Simulation summary

According to r2SCAN+U, Cs3CoF6 (space group P-1) (element: Co) has a principal EFG component V$_{zz}$ at Co of 22.58 10²¹ V/m², an EFG asymmetry parameter η at Co of 0.07, an absolute value of the ⁵⁹Co quadrupolar coupling of 229.3 MHz and a highest nuclear quadrupole resonance frequency of cobalt-59 of 49.11 MHz.

According to r2SCAN+U, zinc blende cobalt(II) oxide (element: Co) has a principal EFG component V$_{zz}$ at Co of -0.28 10²¹ V/m², an EFG asymmetry parameter η at Co of 0.00, an absolute value of the ⁵⁹Co quadrupolar coupling of 2.88 MHz and a highest nuclear quadrupole resonance frequency of cobalt-59 of 0.62 MHz.

According to r2SCAN+U, CoMgO$_2$ (space group C2/c) (element: Co) has a principal EFG component V$_{zz}$ at Co of 10.42 10²¹ V/m², an EFG asymmetry parameter η at Co of 0.30, an absolute value of the ⁵⁹Co quadrupolar coupling of 105.86 MHz and a highest nuclear quadrupole resonance frequency of cobalt-59 of 22.48 MHz.